Simulation summary

[PET-OMat-S+D3(BJ) (machine-learned potential)] I4LiY (C2/m): formation energy = -1.6 eV/atom
[DFT-LDA] Ga4MoTiV (I-4m2) (remark: doubtful: it includes the strain energy of another functional's geometry): formation energy = -0.3 eV/atom
[PET-OMAD-S (machine-learned potential)] Bi2InSn2Tl (Cm): formation energy = 0.0 eV/atom
[RPA@r2SCAN] RuV5 (P4/mmm): formation energy = -0.2 eV/atom
[optPBE-vdW] BiSTeTl (R3m): formation energy = -0.4 eV/atom
[r2SCAN meta-GGA] AsMg2N3 (Cmc21) (remark: doubtful: two programs disagree under PBEsol): formation energy = -0.7 eV/atom
[SevenNet-0 (machine-learned potential)] AlFeTa3V7 (P3m1): formation energy = -0.1 eV/atom
[r2SCAN meta-GGA] MoSiV (Pnma): formation energy = -0.5 eV/atom
[BEEF-vdW] AgCuS6 (C2/m) (remark: doubtful: it includes the strain energy of another functional's geometry): formation energy = 0.0 eV/atom
[PET-OMat-S (machine-learned potential)] Ni7W (P-6m2): formation energy = 0.0 eV/atom
[PET-OMAD-S (machine-learned potential)] WMoS4 (P-6m2), P-6m2 order with 50% unlike pairs (remark: doubtful: it includes the strain energy of another functional's geometry): formation energy = -0.9 eV/atom
[HSE06 hybrid DFT] MnNiP (P4/nmm) (remark: doubtful: it includes the strain energy of another functional's geometry): formation energy = -0.4 eV/atom
[SCAN+rVV10] CIr2Ni4Sn2 (P4/mmm) (remark: doubtful: it includes the strain energy of another functional's geometry): formation energy = 0.0 eV/atom
[DFT (PBEsol)] PbHgTe2 (P4/mmm): formation energy = 0.0 eV/atom
[BEEF-vdW] Ga5AlN3P3 (P3m1): formation energy = -0.3 eV/atom
[vdW-DF-cx] CoInY (C2/m) (remark: doubtful: it includes the strain energy of another functional's geometry): formation energy = -0.3 eV/atom
[rMS-RPBEl] AsAu3Ba2Sn4 (P-4m2): formation energy = -0.6 eV/atom
[r2SCAN meta-GGA] Al2AsBP2 (P3m1): formation energy = -0.4 eV/atom
[DFT-LDA] AlGaO8Ta2 (Cm) (remark: doubtful: it includes the strain energy of another functional's geometry): formation energy = -3.1 eV/atom
[r2SCAN meta-GGA] S6Ti2W (P-31m): formation energy = -1.1 eV/atom
[HSE06 hybrid DFT] Mg2HgZnS4 (R3m), R3m order with 30% unlike pairs: formation energy = -1.0 eV/atom
[RPA@PBEsol] LiMgPdSn-type CoCrFeGe (remark: doubtful: it includes the strain energy of another functional's geometry): formation energy = 0.0 eV/atom
[optB88-vdW] Al2Rh3Ru3 (Pmmm) (remark: doubtful: it includes the strain energy of another functional's geometry): formation energy = -0.2 eV/atom
[r2SCAN meta-GGA] Hf3O8V (P-4m2): formation energy = -3.5 eV/atom
[rev-vdW-DF2] HfSe7Sn4Te3 (P3m1): formation energy = -0.4 eV/atom
[MACE-MPA-0 (machine-learned potential)] 211 MAX phase AlCNb2: formation energy = -0.6 eV/atom
[DFT (PBEsol)] GeHf2O8Zr (Cm): formation energy = -3.1 eV/atom
[DFT-LDA] Al2Bi2S3Te3 (Pm) (remark: doubtful: it includes the strain energy of another functional's geometry): formation energy = -0.4 eV/atom
[SevenNet-0 (machine-learned potential)] Co2Ta (Cmmm): formation energy = -0.2 eV/atom
[SCAN+rVV10] Ti2Te (C2/m) (remark: doubtful: it includes the strain energy of another functional's geometry): formation energy = -0.5 eV/atom
[DFT-LDA] NiSe4Y5 (I4/m) (remark: doubtful: it includes the strain energy of another functional's geometry): formation energy = -1.6 eV/atom
[PET-OMAD-S (machine-learned potential)] TiW3S6Se2 (R-3m): formation energy = -0.7 eV/atom